{"formula": "P_Si defect near the interface of a HfO2/SiO2 stack on Si-strained Si0.75Ge0.25(001)", "case": "Si0.75Ge0.25 side, 2.1 Å from interface 1, i.e. the upper (001) face of Si0.75Ge0.25 meeting SiO2", "xc": "HSE06 hybrid DFT", "remark": "one site in one model; includes a wider rearrangement of the stack; this method missed its lab check", "ε(+1/0) − E_VBM, Si0.75Ge0.25 [eV]": 0.54}
{"formula": "O vacancy near the interface of SiO2 on Si-strained Si0.75Ge0.25(110)", "case": "z = 2.4 Å into a-SiO2 (z = 0 at interface 1), bonding neighbors: 2 Si", "xc": "HSE06 hybrid DFT", "remark": "one site in one model; one charge is only metastable; this method missed its lab check", "ε(+1/0) − E_VBM, Si0.75Ge0.25 [eV]": -2.60, "depth of the (+1/0) level below the Si0.75Ge0.25 conduction band minimum [eV]": 3.49, "(+1/0) charge transition level above the a-SiO2 VBM [eV]": 1.22, "E_CBM(a-SiO2) − ε(+1/0) [eV]": 6.25}
{"formula": "Cu on Si's site near the interface of pseudomorphic Si0.75Ge0.25 on Si(001)", "case": "2.0 Å deep on the Si side of interface 1, 4 Si bonds at the site", "xc": "HISS", "remark": "one site in one model; one charge is only metastable", "ε(+1/0) − E_VBM, Si0.75Ge0.25 [eV]": -0.08, "ε(-2/-3) − E_VBM, Si0.75Ge0.25 [eV]": 1.33}